Within r2SCAN, silver nickel oxide (001) (C2/c, no. 15) (9.9 Å thick film) is found to have a WF of 5.05 eV.

Within r²SCAN+SOC, AuIn (P63/mmc) (remark: doubtful: it includes the strain energy of another functional's geometry) is found to have a ΔE_f of -0.29 eV/atom. Experimentally, AuIn (phase not stated) has a formation enthalpy of -10.8 kcal/mol (298.15 K).

The (100) surface of In2PAs (Pca21) (10.9 Å film) was studied in GAM, where its ionization potential equals 4.95 eV.

Within r²SCAN+rVV10, Ti₃B₄ (010) (Immm, no. 71) (8.1 Å thick film) is found to have a WF of 4.40 eV.

The Zr_{Nb} defect in Nb₃Mo₅ (Im3̄m, no. 229) (substituted fraction x = 1/12) was studied in r²SCAN+SOC (remark: doubtful: it includes the strain energy of another functional's geometry), where its energy of substitution equals 0.43 eV.

Within rev-vdW-DF2, the Pt_{Ni} defect in PdNiGe (P4/nmm, no. 129) (substituted fraction x = 1/8) is found to have a D(E) averaged from about 0.4 eV below to about 0.4 eV above E_F of 0.232 states/eV per atom.

Within r²SCAN+SOC, the Te_{Se} defect in Y₄CuSeS₂ (P2/m, no. 10) (substituted fraction x = 1/4) (remark: doubtful: it includes the strain energy of another functional's geometry) is found to have an energy of substitution of 1.40 eV.

Sr₃In₃Sn₂GeH₃ (R3, no. 146) was studied in PBEsol, where its m_e* equals 0.20 mₑ.

Within OFR2, the Zn_{Mg} defect in dimagnesium tricarbide (C2/m, no. 12) (substituted fraction x = 1/24) is found to have a calculated largest energy gap near the Fermi level of 1.661 eV and a calculated E_gap (HOMO-LUMO) of 1.661 eV.

Within optB88-vdW, In substituting for Hg (site 1 of 3) in Hg3S2Se (Cc) (1 in 18) is found to have a calculated E_gap (HOMO-LUMO) of 0.000 eV.

FeIr₂Pd (112̄0) (R3m, no. 160) (4.0 Å thick film) was studied in PBEsol, where its D(E) averaged from about 0.2 eV below to about 0.2 eV above E_F equals 1.142 states/eV per atom, its spin polarization P close to the Fermi level equals 2.80 % and its maximum spin magnetic moment on a single atom equals 2.813 μB.

Within PBEsol, the Ge_{As} defect in Ni₅SiAs (P4/mmm, no. 123) (substituted fraction x = 1/4) is found to have an energy of substitution of -0.07 eV.

Within r²SCAN+D3(BJ), HfSn₂S₆ (C2/m, no. 12) is found to have an a of 13.39 Å, a lattice parameter b of 3.641 Å, a c lattice constant of 8.757 Å, a density of 4.904 g/cm³, an average nearest-neighbor distance of 2.550 Å and an angle between the a and c axes of the conventional cell of 105.3 deg.

Within optPBE-vdW, Ti₈Ta (110) (I4/mmm, no. 139) (12.2 Å thick film) (remark: doubtful: it includes the strain energy of another functional's geometry) is found to have a γ_surf of 1.70 J/m^2.

PdNiSb₄ (P2₁/c, no. 14) was studied in r2SCAN, where its a equals 6.404 Å, its lattice parameter b equals 6.399 Å, its c lattice constant equals 6.394 Å, its density equals 8.266 g/cm³, its average nearest-neighbor distance equals 2.600 Å and its angle between the a and c axes of the conventional cell equals 90.43 deg.

Within WC, BaMg₂S₃ (010) (Immm, no. 71) (10.3 Å thick film) is found to have an electron affinity χ of 2.62 eV.